Simulation summary

r2SCAN+rVV10 gives WCrGe₂Si₂ (No. 38) a density of states within about 0.4 eV of the Fermi level of 0.168 states/eV per atom.
r2SCAN gives the C_N defect (next to 3 Mn and 3 Mo) in MgMnMo₂N₄ (No. 164) (25% C-doped) a density of states within about 0.4 eV of the Fermi level of 0.164 states/eV per atom, a spin polarisation near the Fermi level of -10.06 %, a net spin moment of the cell of 3.981 μB and a largest spin moment on one atom of 3.356 μB.
PBEsol predicts that the Ag_Ir defect in LaIrSi₃ (No. 107) (substituted fraction x = 1/5) has a density of states within about 0.4 eV of the Fermi level of 0.335 states/eV per atom.
PBEsol predicts that the Pt_Au⁰ defect in Pt₃Au (No. 15) (32 atoms/cell) has a density of states within about 0.4 eV of the Fermi level of 1.186 states/eV per atom.